Crystal & Case & Method & Remark & Result \\
\hline
amorphous SiO₂ surface bearing 4.1 OH groups per nm² & reaction O-[C3H9Si]* + NiCp2 → O-Ni(C5H5)* + [C3H9Si]C5H5 (NiCp2 = bis(cyclopentadienyl)nickel) at a full inhibitor layer of (dimethylamino)trimethylsilane (bound by SiMe3(NMe2) + H* → SiC3H9* + C2H7N; 2.8 per nm²), less one molecule per cell,, 1.45 nm² slab cell, gas phase at 10 Pa & transition-state theory on optB88-vdW//r²SCAN+rVV10 & not checked against measurements; a higher saddle may lie on the way; an unconfirmed saddle; includes a rearrangement of the surface; one patch of a glass that a learned potential made; the slab has a lower form; with estimated vibrations & log10 of the site-normalized net reaction rate in s⁻¹ at 150 °C, with competing channels neglected -30.6; log10 of the site-normalized net reaction rate in s⁻¹ at 250 °C, with competing channels neglected -24.9; log10 of the site-normalized net reaction rate in s⁻¹ at 350 °C, with competing channels neglected -20.9 \\
clean copper (111) surface & reaction [C8H17O3P]H* + RuO4 → [C8H17O3P]ORuO2(OH)* at a full inhibitor layer of octylphosphonic acid (bound by OctPO3H2 → PC8H18O3* + ½ H2; 5.4 per nm²), 1.48 nm² slab cell, gas phase at 10 Pa & transition-state theory on r²SCAN+rVV10 & not checked against measurements; with estimated vibrations & log10 of the site-normalized net reaction rate in s⁻¹ at 150 °C, with competing channels neglected -7.1; log10 of the site-normalized net reaction rate in s⁻¹ at 250 °C, with competing channels neglected -5.7; log10 of the site-normalized net reaction rate in s⁻¹ at 350 °C, with competing channels neglected -4.8 \\
chlorinated (1̄11) surface of monoclinic HfO₂ with terminal and bridging Cl coverages of 2.3 and 6.9 nm⁻², respectively & reaction Cl* + HfCp(NMe2)3 → NMe2* + Hf(C5H5)Cl(NMe2)2 (HfCp(NMe2)3 = (cyclopentadienyl)tris(dimethylamido)hafnium), 1.31 nm² slab cell, gas phase at 10 Pa & transition-state theory on optB88-vdW//r²SCAN+rVV10 & r2SCAN+rVV10 missed its lab check on sticking probabilities; includes the strain of a crowded layer & log10 of the site-normalized net reaction rate in s⁻¹ at 150 °C, with competing channels neglected -16.2; log10 of the site-normalized net reaction rate in s⁻¹ at 250 °C, with competing channels neglected -13.9; log10 of the site-normalized net reaction rate in s⁻¹ at 350 °C, with competing channels neglected -12.3; log10 of the site-normalized net reaction rate in s⁻¹ at 450 °C, with competing channels neglected -11.2 \\
TiN(111) covered by a complete O layer continuing the N sublattice, with H on one third of the O atoms & reaction O-H* + Ru(EtCp)2 → O-Ru(EtCp)* + EtCpH (Ru(EtCp)2 = bis(ethylcyclopentadienyl)ruthenium) at a full inhibitor layer of 3-hexyne (bound by hexyne + H* → C6H11*; 3.1 per nm²), less one molecule per cell,, 1.62 nm² slab cell, gas phase at 10 Pa & transition-state theory on r²SCAN+rVV10 & not checked against measurements; a higher saddle may lie on the way; no saddle was found; the products lie above the transition state; with estimated vibrations & log10 of the site-normalized net reaction rate in s⁻¹ at 150 °C, with competing channels neglected -19.3; log10 of the site-normalized net reaction rate in s⁻¹ at 250 °C, with competing channels neglected -15.6; log10 of the site-normalized net reaction rate in s⁻¹ at 350 °C, with competing channels neglected -13.2 \\
bare W(110) & reaction SiH3(NSi2H6) → SiH2(NSi2H6)* + H* at a full inhibitor layer of butanethiol (bound by BuSH → C4H9S* + ½ H2; 6.1 per nm²), less one molecule per cell,, 1.48 nm² cell, gas at 10 Pa & transition-state theory on optB88-vdW//r²SCAN+rVV10 & not checked against measurements; from a constrained structure, not a true saddle; other bonds change too; the reference layer relaxed to a lower form; the top may be a constrained point on the way into the layer; with estimated vibrations & log10 of the site-normalized net reaction rate in s⁻¹ at 150 °C, with competing channels neglected 1.9; log10 of the site-normalized net reaction rate in s⁻¹ at 250 °C, with competing channels neglected 1.6; log10 of the site-normalized net reaction rate in s⁻¹ at 350 °C, with competing channels neglected 1.4 \\
clean ruthenium (0001) surface & reaction HfCl4 → HfCl3* + Cl* at a full inhibitor layer of butyltrihydroxysilane (bound by Si(nBu)(OH)3 → SiC4H11O3* + ½ H2; 5.1 per nm²), 1.57 nm² slab cell, gas phase at 10 Pa & transition-state theory on r²SCAN+rVV10 & not checked against measurements; from a constrained structure, not a true saddle; the inhibitors move aside, over an unknown barrier; the product can fall back, so it assumes a further step that takes 1 s; the top may be a constrained point on the way into the layer; the top of the way in, as none of the reaction's own was located; with estimated vibrations & log10 of the site-normalized net reaction rate in s⁻¹ at 150 °C, with competing channels neglected -5.3; log10 of the site-normalized net reaction rate in s⁻¹ at 250 °C, with competing channels neglected -6.8; log10 of the site-normalized net reaction rate in s⁻¹ at 350 °C, with competing channels neglected -7.8 \\